DFT results

We ran RPBE ΔSCF on r2SCAN+rVV10 geometries on a surface Ru atom (bonded to 9 Ru, and to C of the adsorbate; level with the adsorbate-free surface's top heavy atom; one of 4 alike) beside reacted Pt(MeCp)Me3 (split into C2H6Pt (on Ru), C6H7 (on Ru) and CH3 (on Ru)) on bare Ru(0001) (coverage 0.99 per nm²) (remark: its lab check passed, but had no case like this; other products may be lower) and found that its Ru 3d5/2 binding energy (referenced to the Fermi level, calibrated to one measured line) is 279.73 eV and its ΔEB(Ru 3d5/2) relative to the substrate line is -0.26 eV.